* zincblende tantalum monocarbide, (110) surface, 10.1 Å thin film: DFT-PBEsol N(E) within ~0.2 eV of E_F 0.426 states/eV per atom
* Si3C2Ge in I-4m2, (100) surface, 6.5 Å film: DFT-PBEsol N(E) within ~0.2 eV of E_F 0.204 states/eV per atom
* InAuTe2 in #160: PET-OMat-S (machine-learned potential) lowest zone-center optical phonon frequency (negative if imaginary) 27.66 cm^-1
* ordered Mg0.5Cd0.5Te in #160, Sb_{Mg}, -2% biaxial strain in the (0001) plane (cubic {111}), 1 in 7 substituted: PBEsol+D3 (remark: doubtful: it includes the strain energy of another functional's geometry) substitutional energy 3.40 eV
* SeS2 in C2: GLLB-SC calculated band gap 2.25 eV
* ordered Mg0.25Cd0.25Zn0.5O in #156, V_{O}^{0} (next to 1 Mg and 3 Zn), 32-atom supercell, elemental reference states: PBE+D3 (remark: doubtful: it includes the strain energy of another functional's geometry) formation energy E_f 4.40 eV
* GaCr3 in #223, Ge_{Ga}, x_Ge = 25%: DFT-PBEsol a-axis length 4.533 Å, mean dopant-site bond length (CN = 12) 2.532 Å, change in average atomic volume -0.083 %
* HfMoFe4 in P63mc: DFT-PBEsol (remark: doubtful) calculated density 11.07 g cm⁻³, avg. NN distance r_NN 2.459 Å, a-axis length 4.705 Å, lattice parameter c 7.790 Å, average distance between Mo and its 16 nearest neighbours 2.801 Å